Computed values

| Crystal | Space group | System | Method | Remark | Isotropic ²⁵Mg hyperfine coupling a [MHz] | Axial ²⁵Mg hyperfine coupling b (A∥ = a + 2b) [MHz] |
|---|---|---|---|---|---|---|
| MgO | Fm-3m | Fe on Mg's site, charge -1, spin 3/2, about D2h symmetry, nucleus: Mg with 6 O at 2.01 to 2.11 Å, 4.23 Å from the atom with the most spin, mean of 2 alike | r2SCAN on HSE06 geometries | the isotropic part lacks core polarization | -0.71 | -0.10 |